Calculations on rocksalt yttrium monoselenide (uniaxial strain ∥ [001]: -0.8%) with M06-SX yield an electronic density of states near the Fermi level (within about 0.2 eV) of 0.396 states/eV per atom, a ⟨vF⟩ of 10.70 10⁵ m/s, a ΔE vs. the undeformed cell of 1.108 meV/atom and a uniaxial stress (tension positive) of -1.664 GPa. With rev-vdW-DF2, we obtain for trigonal SbSe2 in P-3m1 an electronic density of states near the Fermi level (within about 0.2 eV) of 0.607 states/eV per atom, a ⟨vF⟩ of 5.410 10⁵ m/s and an energy per atom referenced to the C2/m structure of 55.61 meV/atom. With r2SCAN meta-GGA, we obtain for MnNi6 in R-3m an electronic density of states near the Fermi level (within about 0.2 eV) of 1.146 states/eV per atom, an electron spin polarization in an energy window around EF of -73.49 % and a maximum atom-resolved spin moment of 3.470 Bohr magnetons. With r2SCAN meta-GGA, we obtain for cubic Co7Pt in Fm-3m ((001)-plane biaxial strain: +3%) an electronic density of states near the Fermi level (within about 0.2 eV) of 0.811 states/eV per atom, an electron spin polarization in an energy window around EF of -67.87 %, a maximum atom-resolved spin moment of 2.003 Bohr magnetons and a mean biaxial stress (tension positive) of 4.993 GPa. Calculations on SrAuAs in P-6m2 (at 1.5 GPa) with vdW-DF3-opt2 yield an electronic density of states near the Fermi level (within about 0.2 eV) of 0.141 states/eV per atom. With vdW-DF3-opt2, we obtain for LaPdCuZn in R3m an electronic density of states near the Fermi level (within about 0.2 eV) of 0.611 states/eV per atom and a ⟨vF⟩ of 4.950 10⁵ m/s. Calculations on HgI in P63mc (at 0.5 GPa) with rev-vdW-DF2 (remark: doubtful) yield an electronic density of states near the Fermi level (within about 0.2 eV) of 0.428 states/eV per atom and a ⟨vF⟩ of 3.410 10⁵ m/s. Calculations on orthorhombic TiCoPtAl in Pmma (uniaxial strain ∥ [010]: +0.75%) with DFT (PBEsol) yield an electronic density of states near the Fermi level (within about 0.2 eV) of 0.677 states/eV per atom, a ΔE vs. the undeformed cell of 0.346 meV/atom and a uniaxial stress (tension positive) of 0.813 GPa. With DFT (PBEsol), we obtain for hexagonal DyCu3B2 in P6/mmm (remark: doubtful) an electronic density of states near the Fermi level (within about 0.2 eV) of 1.397 states/eV per atom. Calculations on trigonal NbHfSTe3 in P3m1 with optPBE-vdW yield an electronic density of states near the Fermi level (within about 0.2 eV) of 0.719 states/eV per atom. Calculations on orthorhombic RhPt5 in Cmmm (in the RhRu5 lattice) with BLYP yield an electronic density of states near the Fermi level (within about 0.2 eV) of 1.607 states/eV per atom. Calculations on monoclinic W3Mo2N5 in Cm with DFT-LDA yield an electronic density of states near the Fermi level (within about 0.2 eV) of 0.529 states/eV per atom.